Simulation summary

According to OrbMol (a learned potential, on PBE0 structures), the insertion of GaH into H3CH2Si-PH2 has a binding energy of the complex of 4.72 kJ/mol, an insertion barrier of 145.23 kJ/mol and a reaction energy of -82.48 kJ/mol.
At the ωB97M-V (PySCF, def2-TZVPD) level, the insertion of Al(NH2) into H3Si-NH2 shows a binding energy of the complex of 22.44 kJ/mol, an insertion barrier of 50.90 kJ/mol and a reaction energy of -125.61 kJ/mol.
At the HSE06 (PySCF) level, ClH2Si–Cl bond insertion by Al(CH3) shows a binding energy of the complex of 8.45 kJ/mol, an insertion barrier of 10.66 kJ/mol and a reaction energy of -186.93 kJ/mol.
At the CCSD(T) at the basis limit level, the insertion of AlH into H3Si-OCH3 shows a binding energy of the complex of 53.47 kJ/mol, an insertion barrier of -6.82 kJ/mol and a reaction energy of -165.51 kJ/mol.